| compound | symmetry | system | method | remark | result |
|---|---|---|---|---|---|
| amorphous InGaZnO4 of low density (4.75 g/cm³) | - | Zn atom (neighbours O at 1.85, 1.86 and 2.00 Å; nearest metal Ga at 3.13 Å; 4.3 Å from the defect) at interstitial H (charge 0; as H on metal; nearest metals In at 1.8 Å, Ga at 3.0 Å, Ga at 3.6 Å, Zn at 3.6 Å and Zn at 4.3 Å) | HSE06 on r2SCAN geometries | a learned potential made the glass; the structure isn't a minimum in HSE06; this form is never the stable one in HSE06 | l = 0 component of the spin population in the atom's PAW augmentation sphere -0.003 electrons; p-projected spin density integrated over the atomic PAW sphere 0.003 electrons; local d spin magnetization in the PAW sphere 0.010 electrons |
| α-quartz SiO2 | P3_221, trigonal | substitutional Ir on the Si site (Ir_Si), charge -3, spin 1, about C1 symmetry, nucleus: Ir with 4 O at 1.91 to 2.18 Å and 1 Si at 2.23 Å, part of the defect and with the most spin | PBEsol on HSE06 geometries | the ground state is unsure | local spin population from Voronoi analysis 1.347 electrons |